{"formula": "HgCd₄SSe₄(100) slab", "sg": "Imm2, No. 44", "case": "6.4 Å thick film", "xc": "BLYP", "ionization potential [eV]": 5.3}
{"formula": "ZnGePAs(010) slab", "sg": "Cc, No. 9", "case": "7.8 Å thick film", "xc": "r²SCAN+D3(BJ)", "ionization potential [eV]": 5.3}